First-principles data

compound & symmetry & case & functional & net magnetic moment [μB per atom] \\
\hline
C$_{2}$CuU(100) surface & P4/nmm & t$_{film}$ = 3.5 Å & PBEsol+SOC & 0.29 \\